DFT results

formula & space group & system & theory & result \\
\hline
Cd2Y2RbKAs4 & Cm & - & DFT-PBEsol & formation energy -0.7 eV per atom \\
(001) TiSiGe surface & P2/c & 12.0 Å thick & DFT-r2SCAN & surface energy 1.7 J/m² \\